First-principles data

crystal & space group & functional & modulus of rigidity [GPa] & tensile modulus [GPa] \\
\hline
hexagonal NaCu4Rh8O16 & P-6m2 & r²SCAN & 26 & 70 \\
MoSn15Ge16Si31As & P1 & r²SCAN & 45 & 113 \\